Computed values

With r²SCAN, we obtain for BeGe2Sb2 in C2/m a rigidity modulus of 44 GPa and a Young modulus of 105 GPa.
With r²SCAN, we obtain for Fe5Si in P6_3/mmc a heat of formation of -0.07 eV atom⁻¹.
With r²SCAN, we obtain for Co3RhSi2 in R-3m a heat of formation of -0.43 eV atom⁻¹.
Calculations on SnV2O5 in Cmcm with r2SCAN+U yield a maximum atomic magnetic moment μ_max of 1.47 Bohr magnetons, a magnetic polarization J of 0.00 T and a magnetic energy difference ΔE = E_other − EFM (lowest-energy other order) of -12 meV per magnetic atom.
Calculations on gamma-CsPbI3 with r2SCAN+rVV10 yield a rigidity modulus of 7 GPa and a Young modulus of 17 GPa.
Calculations on LaCuAl3 in I4mm with r²SCAN yield a K0 of 86 GPa.
Calculations on Lu2Co3Ru in P6_3/mmc with r²SCAN yield a volumetric mass density of 11.34 g cm⁻³, a decomposition energy (negative if stable) of 14 meV per atom, a cohesive energy Ec of 5.11 eV atom⁻¹ and a N(EF) of 0.76 per eV per atom.
Calculations on Mg4SnO5 in C2 with r2SCAN+rVV10 yield a heat of formation of -2.58 eV atom⁻¹.